Computed values

AbA CaC AcA CbC stacking polytype of 4-layer WSe$_{2}$, stacking notation starts at the bottom, capitals mark anions by optB86b-vdW (remark: not checked against measurements) -> valence band maximum with respect to the top-surface vacuum level -5.110 eV, CBM vs. vacuum (top surface) -4.000 eV
a parallel bilayer of WS2 in AbA BcB stacking, under a vertical pressure of 4 GPa, sites lettered from the bottom, anions in capitals by r2SCAN+rVV10 (remark: not checked against measurements) -> VBM at Γ relative to the vacuum level above -5.332 eV, VBM weight on layer 1 from the bottom 45 %, VBM weight on layer 2 from the bottom 55 %, E$_{CBM}$(K) − E$_{vac}$ (top side) -4.138 eV, fraction of the CBM state localized on layer 1 from the bottom 100 %, fraction of the CBM state localized on layer 2 from the bottom 0.00 %
AbA/BcB/AbA/CaC/AbA-stacked 5-layer MoS$_{2}$, stacking notation starts at the bottom, capitals mark anions by optB86b-vdW (remark: not checked against measurements) -> valence band maximum with respect to the top-surface vacuum level -5.485 eV, CBM vs. vacuum (top surface) -4.522 eV
5-layer stack of BN in Ab Bc Ab Bc Ab stacking, stacking notation starts at the bottom, capitals mark anions by LDA (remark: not checked against measurements) -> valence band maximum with respect to the top-surface vacuum level -6.134 eV, CBM vs. vacuum (top surface) -1.949 eV